Computed values

Compound; Space group; System; Theory; Remark; Result
copper aluminum selenide (CuAl2Se4); P-42m, No. 111; neutral missing selenium atom (v_{Se}), 28-atom host supercell; r²SCAN; -; electronic density of states near the Fermi level (within about 0.4 eV) 0.468 states/eV per atom
Ni3In; P63/mmc; Au substituting for Ni, 1 in 18; HSE06; doubtful: the cells may differ in a second way, such as a distortion that only some of them made, so their differences needn't come from the stated change; "electronic density of states near the Fermi level (within about 0.4 eV) 0.278 states/eV per atom; spin polarization near the Fermi level -14.14 %; net magnetic moment of the simulation cell (spin only) 10.87 μB; largest local spin magnetic moment μ_spin 0.899 μB"
BaRhIrSn2 intermetallic; P4/nmm, No. 129; -; MS-PBEl; -; electronic density of states near the Fermi level (within about 0.4 eV) 0.659 states/eV per atom
strontium palladium indium germanide (Sr2Pd3InGe4); P-4m2, No. 115; neutral oxygen at an interstitial site (O_{i}), 30-atom host supercell; r²SCAN; -; electronic density of states near the Fermi level (within about 0.4 eV) 0.380 states/eV per atom
V2Ir9Ni intermetallic; P4/mmm, No. 123; neutral missing iridium atom (Va_{Ir}) (site 2 of 4), 48-atom host supercell; HSE06; -; electronic density of states near the Fermi level (within about 0.4 eV) 0.602 states/eV per atom
scandium platinum aluminum silicide (Sc2Pt4AlSi); Amm2, No. 38; -; N12; -; electronic density of states near the Fermi level (within about 0.4 eV) 0.359 states/eV per atom
YCoAl5; P4/mmm; neutral Al-on-Co antisite, 28-atom cell; OFR2; -; electronic density of states near the Fermi level (within about 0.4 eV) 0.333 states/eV per atom
MgFe2 intermetallic; Fd-3m, No. 227; copper replacing magnesium (Cu_{Mg}), substitution level 1/8; r²SCAN; -; "electronic density of states near the Fermi level (within about 0.4 eV) 0.744 states/eV per atom; spin polarization near the Fermi level -53.67 %; net magnetic moment of the simulation cell (spin only) 40.93 μB; largest local spin magnetic moment μ_spin 2.773 μB"
lanthanum nickel ruthenium germanide (LaNiRuGe2); I-4m2, No. 119; -; vdW-DF-C09; -; electronic density of states near the Fermi level (within about 0.4 eV) 0.669 states/eV per atom
C2 In1 S1 Zr4; P-6m2, No. 187; -; r2SCAN+SOC; -; electronic density of states near the Fermi level (within about 0.4 eV) 0.251 states/eV per atom
Pt2CuAl; P4/mmm; Mn substituting for Cu, 12.5% Mn; WC; -; "electronic density of states near the Fermi level (within about 0.4 eV) 0.242 states/eV per atom; spin polarization near the Fermi level -11.21 %; net magnetic moment of the simulation cell (spin only) 4.058 μB; largest local spin magnetic moment μ_spin 3.523 μB"
ZrTiVN3; P3m1; -; LDA; doubtful: the cell's symmetry or starting geometry may have kept it from a lower structure; electronic density of states near the Fermi level (within about 0.4 eV) 0.561 states/eV per atom
MnAl6; Cmcm; Si substituting for Al (site 1 of 3), 1 in 36; LDA; -; electronic density of states near the Fermi level (within about 0.4 eV) 0.317 states/eV per atom
Co2NiAl3; P4/mmm; neutral N interstitial, 24-atom cell; PBEsol; -; electronic density of states near the Fermi level (within about 0.4 eV) 0.464 states/eV per atom
C16 Al2Cu; -; sodium replacing aluminum (Na_{Al}), x_Na = 25%; PBEsol; -; electronic density of states near the Fermi level (within about 0.4 eV) 0.324 states/eV per atom
Ca3Pd2 intermetallic; P4/mbm, No. 127; neutral missing palladium atom (v_{Pd}), 30-atom host supercell; HSE06; -; electronic density of states near the Fermi level (within about 0.4 eV) 0.405 states/eV per atom